Calculated properties

Compound	Space group	Method	Result
AgAlTeSe	Cc	r2SCAN+rVV10	per-axis rms displacement of Ag atoms from equilibrium at 0 K 0.054 angstrom; per-axis rms displacement of Al atoms from equilibrium at 0 K 0.054 angstrom; per-axis rms displacement of Te atoms from equilibrium at 0 K 0.042 angstrom; per-axis rms displacement of Se atoms from equilibrium at 0 K 0.046 angstrom
barium platinum oxide (Ba₃Pt₂O₉)	R3̄c	DFT (r2SCAN)	mean phonon frequency 289 cm^-1; Debye temperature θ_D from the average phonon frequency 555 K; largest gap in the vibrational density of states (VDOS) 54 cm^-1; E_ZPE 53.8 meV/atom; specific isochoric heat capacity c_v at T = 298 K 0.303 J/g·K